Calculated properties

* scission of surface-bound CH$_2$CHCHCHCHCHCC into surface-bound CHCHCHCC and CH$_2$CHCH on Cu(111): rev-vdW-DF2 (remark: not checked against measurements) ΔE$_{rxn}$ (species adsorbed separately) 1.40 eV